First-principles data

| compound | symmetry | case | functional | result |
|---|---|---|---|---|
| TiCu2 | P6/mmm | - | DFT-LDA | electronic density of states near the Fermi level (within about 0.4 eV) 0.722 states/eV per atom |
| Mg3Zr2 | R-3m | - | r2SCAN meta-GGA | volume 23.3 Å³ per atom |
| Fe4IrCoGe2 | P-4m2 | Si(Ge) defect, 1 in every 8 substituted | DFT (PBEsol) | electronic density of states near the Fermi level (within about 0.4 eV) 0.651 states/eV per atom; near-E_F spin polarization -17.88 %; net spin magnetization integrated over the cell 39.23 Bohr magnetons; largest local magnetic moment (spin contribution) 2.756 Bohr magnetons |
| Cd7S5Se2 | I-4m2 | Br(Se) defect, 1 in every 4 substituted | r2SCAN meta-GGA | unit cell dimension a 4.233 Å; c lattice constant 42.03 Å; average nearest-neighbor distance at the 4-coordinate dopant site 2.871 Å; relative change in volume per atom 2.157 % |